Calculations on the Σ21 (111) twist grain boundary in fcc Cu with RPBE (remark: not checked against measurements) yield a work of separation (W_sep) of 1.93 J m⁻².